Computed values

monoclinic ordered AgAlS1.5Se0.5 [C2] was studied in MACE-MPA-0+D3(BJ) (machine-learned potential), where its Hill-averaged shear modulus GH equals 13.76 GPa, its Young's modulus (Voigt–Reuss–Hill average) equals 38.46 GPa, its Poisson's ratio (Voigt–Reuss–Hill average) equals 0.397, its polycrystalline longitudinal sound velocity equals 4.354 km s⁻¹, its transverse elastic wave velocity in the polycrystal equals 1.799 km s⁻¹ and its Debye characteristic temperature from elastic data equals 217.2 K.
Within GW (G₀W₀@PBEsol), trigonal PtRbO6I [P312] (in the unit cell of KPtO6I) is found to have a calculated Eg^dir of 4.007 eV.
Within r²SCAN, tetragonal PtLaAs [I4_1md] (remark: without LO-TO splitting) is found to have a highest optical phonon frequency at Γ of 228 1/cm.
Within MACE-MPA-0 (machine-learned potential), trigonal Zr2N [P-3m1] (remark: without LO-TO splitting) is found to have a highest optical phonon frequency at Γ of 451 1/cm.